amorphous InGaZnO4, O atom (bonded to 1 In, 1 Ga and 2 Zn; to 1 In, 1 Ga and 1 Zn without the defect; 3.62 Å from the defect) at an O vacancy (charge 0; the missing O was bonded to 1 In, 1 Ga and 1 Zn; nearest metals In at 1.8 Å, Zn at 1.9 Å, Ga at 2.3 Å, In at 2.9 Å and In at 3.5 Å)
functional: DFT (r2SCAN)
remark: such values missed their lab check; a learned potential made the glass
quadrupole coupling C_Q of ¹⁷O: -2.36 MHz
field-gradient asymmetry η: 0.44